Task: estimate the PBEsol+DMFT result for tetragonal Ti₂Rh₂Co₂ZnAl (space group P4mm).
Answer: largest local d moment surviving at long times in the paramagnet 0.293 Bohr magnetons, max. instantaneous d moment 1.576 Bohr magnetons and quasiparticle mass enhancement factor m*/mb 1.478

Q: What does PBEsol give for rhombohedral SrNi₄O₈ (space group R3̄m)?
A: The electronic density of states near the Fermi level (within about 0.4 eV) is 0.658 states/eV per atom, the spin polarization ratio near the Fermi energy is 45.25 % and the largest local magnetic moment (spin contribution) is 0.922 Bohr magnetons.

Task: estimate the PBEsol result for tetragonal HfTiPt₉In (space group I4/mmm) (at 8 GPa).
Answer: V/N 15.0 Å³ per atom

Q: What does SCAN+rVV10 give for orthorhombic Si₃GeC₂ (space group Cmc2₁) (uniaxial [100] strain of +1%, laterally clamped)?
A: The hole effective mass (harmonic mean over directions) is 0.676 m_e.